Calculated properties

[PBEsol] K2Bi3Pb [R-3m] (remark: doubtful: the k-mesh, or the interpolation on it, may be too coarse): N(E) within ~0.4 eV of E_F = 0.378 states/eV per atom
[LDA] CdI2-type HfSe2, two-dimensional crystal, thickness of 4 layers: electron affinity = 5.4 eV
[r2SCAN] fluorite-type NbH2 [Fm-3m], neutral missing Nb atom, 48-site supercell, μ_Nb at the Nb-rich limit: defect formation energy = 1.4 eV
[r2SCAN] Ni5Pt3GeSi7 [Pm]: N(E) within ~0.4 eV of E_F = 0.295 states/eV per atom, E_mix (ref. Ni8GeSi7 and Pt8GeSi7, both Pm) = 5.710 meV atom⁻¹